Calculated properties

compound & space group & case & theory & remark & Fermi contact term for ⁶⁹Ga [MHz] & b(⁶⁹Ga) (axial hf term, A∥ = a + 2b) [MHz] \\
\hline
wurtzite GaN & P63mc & In on Ga's site next to Zn on Ga's site, charge 0, spin 1/2, about Cs symmetry, nucleus: Ga with 4 N at 1.94 to 1.96 Å, 1.94 Å from the atom with the most spin & HSE06 & the isotropic part lacks core polarization & -71.5 & -0.85 \\